Computed values

Compound	Theory	d(N–Si) in the adsorbate [Å]	d(Si–H) in the adsorbate [Å]
SiHN(C(CH3)(NCH(CH3)2))(CH(CH3)2)* on Co/Si-terminated CoSi(100)	rev-vdW-DF2	1.98	1.50
SiH2N(C(CH3)(NCH3))(CH3) adsorbate on the Ni-terminated δ-Ni2Si(100) slab (bulk lattice constants b < a < c)	rev-vdW-DF2	1.81	1.65